First-principles data

r2SCAN+rVV10 run on near-interface V_S–H defect in an a-HfO₂/ML WS₂ stack, z = 1.5 Å into the WS₂ monolayer, with z = 0 at interface 1 (remark: one site in one model; shallow levels aren't counted; the passivant doesn't stay bonded at the defect; its depth differs with its charge) finished: thermodynamically stable charge state for a Fermi energy at the VBM of single-layer WS₂ = 1 e, ground-state defect charge q with εF at the monolayer WS₂ conduction-band minimum = -1 e